DFT results

With TPSS, we obtain for neutral tellurium on the lead site (Te_Pb) (next to 6 Se) in ordered PbS0.125Se0.75Te0.125 in No. 65 (32-atom cell) (remark: doubtful) a total spin magnetic moment of the cell of 0.445 μB and a highest spin moment of any atom of 0.152 μB.
Calculations on substitutional vanadium on the zirconium site (site 2 of 2) in Zr3Mg2O8 in No. 12 (1 in 6) with vdW-DF2 yield a total spin magnetic moment of the cell of 1 μB and a highest spin moment of any atom of 0.887 μB.
Calculations on substitutional silver on the copper site (Ag_Cu) in elpasolite CuNaRb2F6 (1 in 4) with PBEsol+U+D3 yield a total spin magnetic moment of the cell of 4 μB and a highest spin moment of any atom of 1.117 μB.
Calculations on Sb substituting for Se (site 1 of 3) in Be2ZnSe3 in Cc (1 in 18) with HLE17 yield a total spin magnetic moment of the cell of 0.996 μB and a highest spin moment of any atom of 0.286 μB.
With DFT-PBEsol, we obtain for a neutral F vacancy (4-fold site) in Li2BF5 in I41/amd (32-atom cell) a total spin magnetic moment of the cell of 1.001 μB and a highest spin moment of any atom of 0.019 μB.
With DFT (r2SCAN), we obtain for the neutral fluorine vacancy (V_F) (site 5 of 6) in Zr2CuNaF11 in No. 2 (30-atom cell) (remark: doubtful) a total spin magnetic moment of the cell of 0.003 μB and a highest spin moment of any atom of 0.449 μB.
Calculations on the neutral oxygen vacancy (V_O) (next to 3 Cr and 1 Mn) in FeCr3Mn2O8 in No. 166 (28-atom cell) with DFT-PBEsol yield a total spin magnetic moment of the cell of 4 μB and a highest spin moment of any atom of 3.948 μB.
Calculations on the neutral magnesium vacancy (V_Mg) (site 1 of 3) in ordered Mg0.375Cd0.25Zn0.375O in No. 8 (32-atom cell) with DFT (r2SCAN) yield a total spin magnetic moment of the cell of 2 μB and a highest spin moment of any atom of 0.465 μB.
With DFT (r2SCAN), we obtain for the neutral aluminum vacancy (V_Al) (site 1 of 2) in Al6GaAs7 in No. 146 (56-atom cell) a total spin magnetic moment of the cell of 3 μB and a highest spin moment of any atom of 0.327 μB.
Calculations on a neutral native yttrium interstitial (Y_i) in In2YRbCl6 in No. 146 (30-atom cell) with DFT (r2SCAN) yield a total spin magnetic moment of the cell of 0.998 μB and a highest spin moment of any atom of 0.193 μB.
Calculations on substitutional tellurium on the copper site (Te_Cu) (site 1 of 2) in enargite-type copper thiophosphate (1 in 12) with PBEsol+D3(BJ) yield a total spin magnetic moment of the cell of 1 μB and a highest spin moment of any atom of 0.240 μB.
With DFT (r2SCAN), we obtain for Te substituting for Se (3-fold site) in Na2TaVSe4 in P-6m2 (1 in 16) (remark: doubtful: the moment doesn't fit the electron count, so bands are partly filled on this k-mesh) a total spin magnetic moment of the cell of 2.473 μB and a highest spin moment of any atom of 2.110 μB.
With r²SCAN+rVV10, we obtain for Fe substituting for Se (site 1 of 2) in beta-SeO2 in Pmc21 (25% Fe) a total spin magnetic moment of the cell of 4 μB and a highest spin moment of any atom of 2.970 μB.
Calculations on Ge substituting for Ga in defect stannite ZnGa2Se4 in I-42m (1 in 10) with DFT-PBEsol (remark: doubtful: the moment doesn't fit the electron count, so bands are partly filled on this k-mesh) yield a total spin magnetic moment of the cell of 0.639 μB and a highest spin moment of any atom of 0.098 μB.
Calculations on a neutral Th vacancy in KThCuS3 in Cmcm (36-atom cell) with DFT-PBEsol yield a total spin magnetic moment of the cell of 3.995 μB and a highest spin moment of any atom of 0.272 μB.
With r²SCAN+rVV10, we obtain for substitutional antimony on the tin site (Sb_Sn) in Sn2HgSr4 in No. 166 (1 in 8) (remark: doubtful) a total spin magnetic moment of the cell of 1 μB.